LiTmHfSe4 (P4122); HSE06 (remark: 4f levels left out); calculated smallest direct gap 2.00 eV
rhombohedral Sr6NaO6F (R-3); GGA-PBEsol; formation energy -2.74 eV atom⁻¹